Calculated properties

When Pd$_{2}$P$_{4}$S$_{11}$O [#3] is calculated with r2SCANh, the volume is 22 Å^3/atom.